Simulation summary

With hybrid DFT (HSE06), we obtain for a sheet of CaMnCl6 (space group C2) (2 layers) a magnetic moment of 0.38 μ_B/atom.
In the lab, TbPd2Ge2 (I4/mmm) shows an ordered moment of 8.4 μB (for Tb). With DFT-PBEsol, we obtain for TbPd2Ge2 (space group I4/mmm) a mean density of states in a window of roughly ±0.2 eV centred on E$_F$ of 1.833 states/eV per atom, a spin polarization around the Fermi energy of -71.61 % and a highest spin magnetic moment among all atomic sites of 5.859 μ_B.
Calculations on gallium at the silicon position (Ga$_\text{Si}$) in γ-pentaniobium trisilicide (substitution level 1/12) with r2SCAN+SOC (remark: doubtful: the cells may differ in a second way, such as a distortion that only some of them made, so their differences needn't come from the stated change) yield a mean density of states in a window of roughly ±0.4 eV centred on E$_F$ of 0.576 states/eV per atom.
With DFT-PBEsol, we obtain for Hg substituting for Na in NaInGe (space group F-43m) (1 in 8) a substitution energy of 1.02 eV.
With DFT (r2SCAN), we obtain for a neutral vacant germanium site (Va$_\text{Ge}$) (site 1 of 4) in ordered Ge$_{0.625}$Si$_{0.375}$ (space group Amm2, orthorhombic) (Ge-rich case, periodic cell with 48 atoms) a formation energy of 3.59 eV.
With DFT (r2SCAN), we obtain for Cd substituting for In in Ti2Pd2InSb (space group Fdd2) (1 in 4) a unit-cell parameter a of 8.725 Å, a cell length b of 8.701 Å, a lattice parameter c of 12.41 Å, an average distance from the dopant site to its 10 nearest neighbors of 2.923 Å and a relative change in mean atomic volume of 0.053 %.
Calculations on silicon at the phosphorus position (Si$_\text{P}$) (site 4 of 4) in InGa$_6$P$_7$ (space group P1, triclinic) (substitution level 1/21) with DFT (r2SCAN) yield a unit-cell parameter a of 5.524 Å, a cell length b of 6.767 Å, a lattice parameter c of 8.720 Å, an average distance from the dopant site to its 4 nearest neighbors of 2.379 Å and a relative change in mean atomic volume of 0.407 %.
Calculations on cadmium at the aluminum position (Cd$_\text{Al}$) (site 2 of 2) in Sc$_2$GaAl$_2$N$_5$ (space group R3m, rhombohedral) (substitution level 1/8) with optB86b-vdW (remark: doubtful: it includes the strain energy of another functional's geometry) yield a substitution energy of 5.86 eV.